{"compound": "ReCoB", "space_group": "Pnma", "method": "DFT-r2SCAN", "modulus of rigidity [GPa]": 148, "Young modulus [GPa]": 393}
{"compound": "Co8Rh intermetallic", "space_group": "I4/mmm", "method": "DFT-r2SCAN", "net magnetic moment μ [μ_B/atom]": 1.77}